Calculations on substitutional K on the Rb site in Cs3RbBr4 (cesium rubidium bromide) [I4/mmm] (substituted fraction x = 1/5) with DFT (LDA) (remark: doubtful: it includes the strain energy of another functional's geometry) yield a substitution energy of 0.1 eV.